First-principles data

formula & space group & case & theory & computed lowest direct bandgap [eV] \\
\hline
KLaHfSnO$_6$ & P4mm, no. 99 & (001) in-plane biaxial strain of +3.6% & DFT (PBEsol) & 2.935 \\